compound & symmetry & case & theory & remark & Sc 2p BE shift referenced to the same crystallographic site in the pristine host [eV] & Sc 2p core-level binding energy shift relative to the average over Sc sites in the perfect crystal [eV] & initial-state term of ΔE$_{B}$(Sc 2p) (defective minus perfect crystal, same site) [eV] & ΔE$_{B}$(Sc 2p) due to final-state effects (vs. the same site in the pristine host) [eV] \\
\hline
cubic Sc2O3 & Ia-3 & vacancy of O, charge +2, atom: Sc with 5 O at 1.96 to 2.09 Å, 2.3 Å from the defect & r2SCAN ΔSCF & such values missed their lab check, which had only other elements & 0.41 & 0.49 & 0.45 & -0.04 \\